In-Zn-O in the amorphous phase (In:Zn at. ratio 1:5), O atom (bonded to 1 In and 2 Zn; 3.71 Å from the defect) at an O vacancy holding one H (charge +1; as H on metal; the missing O was bonded to 4 Zn; nearest metals Zn at 1.9 Å, Zn at 1.9 Å, Zn at 2.1 Å, Zn at 2.6 Å and Zn at 3.2 Å) by r²SCAN (remark: not checked against measurements; a learned potential made the glass; without the cell's charged background, about 0.2 eV higher per unit of positive charge; with the core hole its sign may differ) -> initial-state O 1s binding energy relative to the average for oxygen in the defect-free film -0.29 eV, O 1s binding energy shift in the initial-state approximation, relative to the same atom without the defect 0.01 eV
amorphous InGaZnO₄ with a low mass density of 4.75 g cm⁻³, O atom (bonded to 1 In, 1 Ga and 1 Zn; to 1 In, 1 Ga and 2 Zn without the defect; 1.49 Å from the defect) at an O vacancy with one H 4.3 Å away (charge +1; as H on metal; the missing O was bonded to 2 In and 1 Ga; the metals nearest to the vacant site are Ga at 1.9 Å, In at 2.4 Å, In at 2.9 Å, Zn at 3.3 Å and Zn at 4.0 Å) by r²SCAN (remark: not checked against measurements; a learned potential made the glass; without the cell's charged background, about 0.2 eV higher per unit of positive charge; with the core hole its sign may differ) -> initial-state O 1s binding energy relative to the average for oxygen in the defect-free film 0.20 eV, O 1s binding energy shift in the initial-state approximation, relative to the same atom without the defect 0.35 eV